Calculated properties

## Si$_{0.5}$Ge$_{0.5}$(100)-(2×1), one H per dimer atom, with 1.6 HF nm⁻² adsorbed, removal of one surface atom as SiF2(g), in-plane supercell area: 1.23 nm2
RPBE//r2SCAN+rVV10 results
remark: not checked against measurements; a rebuilt layer, which a real surface needn't reach; an upper bound; one random arrangement of the alloy
ΔE$_{removal}$ at the most favorable site found, with any ligands drawn from the surface: 2.02 eV